DFT results

1. OH-terminated amorphous HfO₂ (6.7 OH nm⁻²), reaction O-H* + InMe3 → O-InMe2* + CH4 (InMe3 = trimethylindium) at a full inhibitor layer of aniline (bound by aniline + OH* → C6H6N* + H2O; 4.2 per nm²), less one molecule per cell,, 1.19 nm² supercell, gas pressure 10 Pa: transition-state theory on r2SCAN+rVV10 (remark: not checked against measurements; one patch of a glass that a learned potential made; with estimated vibrations) log₁₀ of the net reaction rate per surface site (s⁻¹) at 150 °C, side reactions ignored 2.7, log₁₀ of the net reaction rate per surface site (s⁻¹) at 250 °C, side reactions ignored 1.6, log₁₀ of the net reaction rate per surface site (s⁻¹) at 350 °C, side reactions ignored 0.9